At the r2SCAN+rVV10 level, orthorhombic BaITe [No. 71] shows a magnetic moment per atom of 0.0 μ_B/atom.
According to DFT-r2SCAN, V3ReC3 [I-43m] has a magnetic moment per atom of 0.0 μ_B/atom.
According to DFT-r2SCAN, tetragonal PrSbTe [No. 129] (remark: 4f moments left out) has a magnetic moment per atom of 0.0 μ_B/atom.
According to DFT-r2SCAN, orthorhombic Ho2NiSn6 [No. 65] (remark: 4f moments left out) has a magnetic moment per atom of 0.0 μ_B/atom.